DFT results

crystal, symmetry, case, functional, remark, result
tetragonal GaBP₂, #115, at 2 GPa, PBEsol on HSE06 bands + SOC, -, orientation-averaged electron mobility at 300 K 1419 cm² V⁻¹ s⁻¹; c-axis electron mobility μ_n (300 K) 2119 cm² V⁻¹ s⁻¹; in-plane (ab) hole mobility at 300 K 740.9 cm² V⁻¹ s⁻¹
wurtzite BeS, P63mc, at 16 GPa, PBEsol on HSE06 bands + SOC, doubtful, orientation-averaged electron mobility at 300 K 1187 cm² V⁻¹ s⁻¹; electron mobility perpendicular to the c axis at 300 K 941.2 cm² V⁻¹ s⁻¹; c-axis electron mobility μ_n (300 K) 1677 cm² V⁻¹ s⁻¹
monoclinic Al₃SiCN₃, #6, -, PBEsol on HSE06 bands + SOC, -, orientation-averaged electron mobility at 300 K 478.9 cm² V⁻¹ s⁻¹; directionally averaged hole mobility at 300 K 44.86 cm² V⁻¹ s⁻¹
orthorhombic GeSi₃, #59, (001) plane strained biaxially by +3%, PBEsol on HSE06 bands + SOC, doubtful, orientation-averaged electron mobility at 300 K 2111 cm² V⁻¹ s⁻¹; electron mobility at 300 K averaged over directions in the strained plane 2933 cm² V⁻¹ s⁻¹; out-of-plane electron mobility at 300 K under in-plane strain 466.4 cm² V⁻¹ s⁻¹; directionally averaged hole mobility at 300 K 9344 cm² V⁻¹ s⁻¹; mean in-plane hole mobility at 300 K (plane of strain) 7806 cm² V⁻¹ s⁻¹; component of the hole mobility tensor normal to the strained plane at 300 K 12420 cm² V⁻¹ s⁻¹
tetragonal MgHgS₂, #115, -, PBEsol on HSE06 bands + SOC, -, orientation-averaged electron mobility at 300 K 206.3 cm² V⁻¹ s⁻¹; electron mobility perpendicular to the c axis at 300 K 204.7 cm² V⁻¹ s⁻¹; c-axis electron mobility μ_n (300 K) 209.6 cm² V⁻¹ s⁻¹
tetragonal InAl₂BN₄, #111, (001) plane strained biaxially by +1%, PBEsol on HSE06 bands + SOC, -, orientation-averaged electron mobility at 300 K 760.9 cm² V⁻¹ s⁻¹; electron mobility at 300 K averaged over directions in the strained plane 859.8 cm² V⁻¹ s⁻¹; out-of-plane electron mobility at 300 K under in-plane strain 563.3 cm² V⁻¹ s⁻¹; directionally averaged hole mobility at 300 K 194.1 cm² V⁻¹ s⁻¹; mean in-plane hole mobility at 300 K (plane of strain) 117.1 cm² V⁻¹ s⁻¹; component of the hole mobility tensor normal to the strained plane at 300 K 348.3 cm² V⁻¹ s⁻¹
rhombohedral ScAlN₂, #166, (0001) plane strained biaxially by +3%, PBEsol on HSE06 bands + SOC, -, orientation-averaged electron mobility at 300 K 301.1 cm² V⁻¹ s⁻¹; electron mobility at 300 K averaged over directions in the strained plane 327.2 cm² V⁻¹ s⁻¹; out-of-plane electron mobility at 300 K under in-plane strain 248.6 cm² V⁻¹ s⁻¹; mean in-plane hole mobility at 300 K (plane of strain) 182.7 cm² V⁻¹ s⁻¹
tetragonal BaSrTe₂, #123, uniaxial strain ∥ [001]: +2%, PBEsol on HSE06 bands + SOC, -, "orientation-averaged electron mobility at 300 K 48.51 cm² V⁻¹ s⁻¹; electron mobility parallel to the applied stress at 300 K 41.89 cm² V⁻¹ s⁻¹; μ_n (⊥ stress, avg., 300 K) 51.82 cm² V⁻¹ s⁻¹"
Ge2Si, P-3m1, -0.75% biaxial strain in the (0001) plane, PBEsol on HSE06 bands + SOC, doubtful, orientation-averaged electron mobility at 300 K 1030 cm² V⁻¹ s⁻¹; electron mobility at 300 K averaged over directions in the strained plane 1024 cm² V⁻¹ s⁻¹; directionally averaged hole mobility at 300 K 5957 cm² V⁻¹ s⁻¹; mean in-plane hole mobility at 300 K (plane of strain) 8253 cm² V⁻¹ s⁻¹; component of the hole mobility tensor normal to the strained plane at 300 K 1367 cm² V⁻¹ s⁻¹
rhombohedral Sc₂InGaN₄, #166, -, PBEsol on HSE06 bands + SOC, -, orientation-averaged electron mobility at 300 K 157.2 cm² V⁻¹ s⁻¹; electron mobility perpendicular to the c axis at 300 K 155.1 cm² V⁻¹ s⁻¹; c-axis electron mobility μ_n (300 K) 161.4 cm² V⁻¹ s⁻¹; directionally averaged hole mobility at 300 K 86.66 cm² V⁻¹ s⁻¹; in-plane (ab) hole mobility at 300 K 52.03 cm² V⁻¹ s⁻¹; mobility of holes in the c direction at 300 K 155.9 cm² V⁻¹ s⁻¹
orthorhombic RuAsP, #31, (001) plane strained biaxially by +3%, PBEsol on HSE06 bands + SOC, -, orientation-averaged electron mobility at 300 K 90.63 cm² V⁻¹ s⁻¹; electron mobility at 300 K averaged over directions in the strained plane 112.1 cm² V⁻¹ s⁻¹; out-of-plane electron mobility at 300 K under in-plane strain 47.62 cm² V⁻¹ s⁻¹; directionally averaged hole mobility at 300 K 390.4 cm² V⁻¹ s⁻¹; mean in-plane hole mobility at 300 K (plane of strain) 273.1 cm² V⁻¹ s⁻¹; component of the hole mobility tensor normal to the strained plane at 300 K 625.2 cm² V⁻¹ s⁻¹
trigonal LiGeP, #156, -, PBEsol on HSE06 bands + SOC, -, orientation-averaged electron mobility at 300 K 79.24 cm² V⁻¹ s⁻¹; electron mobility perpendicular to the c axis at 300 K 93.67 cm² V⁻¹ s⁻¹; c-axis electron mobility μ_n (300 K) 50.38 cm² V⁻¹ s⁻¹; directionally averaged hole mobility at 300 K 21.54 cm² V⁻¹ s⁻¹; in-plane (ab) hole mobility at 300 K 5.150 cm² V⁻¹ s⁻¹; mobility of holes in the c direction at 300 K 54.33 cm² V⁻¹ s⁻¹
cubic BeO, #216, (110) plane strained biaxially by +1%, PBEsol on HSE06 bands + SOC, -, orientation-averaged electron mobility at 300 K 794.7 cm² V⁻¹ s⁻¹; electron mobility at 300 K averaged over directions in the strained plane 822.7 cm² V⁻¹ s⁻¹; out-of-plane electron mobility at 300 K under in-plane strain 738.7 cm² V⁻¹ s⁻¹
SiGe, P4322, +1.2% uniaxial strain along [001], PBEsol on HSE06 bands + SOC, doubtful, "orientation-averaged electron mobility at 300 K 464.1 cm² V⁻¹ s⁻¹; electron mobility parallel to the applied stress at 300 K 723.8 cm² V⁻¹ s⁻¹; μ_n (⊥ stress, avg., 300 K) 334.2 cm² V⁻¹ s⁻¹; directionally averaged hole mobility at 300 K 1457 cm² V⁻¹ s⁻¹; μ_h along the stress axis at 300 K 1294 cm² V⁻¹ s⁻¹; mean hole mobility transverse to the applied stress at 300 K 1539 cm² V⁻¹ s⁻¹"
trigonal CsGaAsH, #156, -, PBEsol on HSE06 bands + SOC, -, orientation-averaged electron mobility at 300 K 850.4 cm² V⁻¹ s⁻¹; electron mobility perpendicular to the c axis at 300 K 1165 cm² V⁻¹ s⁻¹; c-axis electron mobility μ_n (300 K) 220.1 cm² V⁻¹ s⁻¹
trigonal GaAl₂BP₄, #156, (0001) plane strained biaxially by +1%, PBEsol on HSE06 bands + SOC, -, orientation-averaged electron mobility at 300 K 345.4 cm² V⁻¹ s⁻¹; electron mobility at 300 K averaged over directions in the strained plane 507.9 cm² V⁻¹ s⁻¹; out-of-plane electron mobility at 300 K under in-plane strain 20.35 cm² V⁻¹ s⁻¹; directionally averaged hole mobility at 300 K 122.3 cm² V⁻¹ s⁻¹; mean in-plane hole mobility at 300 K (plane of strain) 161.4 cm² V⁻¹ s⁻¹; component of the hole mobility tensor normal to the strained plane at 300 K 44.15 cm² V⁻¹ s⁻¹